Computed values

Crystal & Symmetry & Case & Method & Volume [Å³ per atom] \\
\hline
Na2AcYS4 & P2/m, #10 & external pressure of 6 GPa & DFT (PBEsol) & 22 \\
ordered Sc0.75In0.25N & Cmmm, #65 & (001) plane strained biaxially by +3% & PET-MAD-S 1.6 (machine-learned potential) & 12 \\